Computed values

## HfCl₄ on a Si(100)-(2×1) slab whose dimers each hold one OH and one H, with all OH on the same side of the row, adsorbed as the whole molecule, 0.85 per square nanometre
r²SCAN+rVV10 results
sum of the net atomic Bader charges over the adsorbate: -0.06 e
adsorption-induced vacuum level shift: 1.23 eV